{"compound": "BaCuCmTe3", "space_group": "Cmcm", "method": "r2SCAN+rVV10", "gap slope with pressure [meV/GPa]": -57.1, "computed gap slope with log volume [eV]": 2.28, "computed least direct gap slope with log volume [eV]": 1.06, "log moment slope with log volume": 0.02, "hydrostatic bulk modulus [GPa]": 40.0}
{"compound": "Cu2IrO5", "space_group": "C2/c", "method": "HSE06", "electron effective mass [m_e]": 1.60}
{"compound": "Ag2S3Si", "space_group": "Cmc21", "method": "r2SCAN", "computed least direct gap slope with log volume [eV]": -2.09, "hydrostatic bulk modulus [GPa]": 54.3}
{"compound": "AgAl2Sr", "space_group": "Cmcm", "method": "r2SCAN", "mean Bader basin volume (Sr) [Å³]": 21.0, "mean Bader basin volume (Ag) [Å³]": 31.7, "mean Bader basin volume (Al) [Å³]": 21.0}
{"compound": "NdPaN2Se", "space_group": "I4mm", "method": "r2SCAN", "formation energy [eV/atom]": -2.0}
{"compound": "BaSr2Au2", "space_group": "P4/mbm", "method": "r2SCAN", "field gradient Vzz (Ba) [×10²¹ V/m²]": 5.57, "field gradient's asymmetry (Ba)": 0.00, "quadrupole coupling size (Ba) [MHz]": 31.8, "highest NQR line (Ba) [MHz]": 15.9, "field gradient Vzz (Sr) [×10²¹ V/m²]": 4.16, "field gradient's asymmetry (Sr)": 0.14}
{"compound": "Ca2Se4Sn", "space_group": "Cmmm", "method": "HSE06", "computed band gap [eV]": 1.2}
{"compound": "CaCu2Sb2", "space_group": "I4/mmm", "method": "r2SCAN", "absorption of a small sphere in water (400 to 700 nm) [μm²/μm³]": 12, "absorption of a small sphere in water (700 to 1350 nm) [μm²/μm³]": 8.0}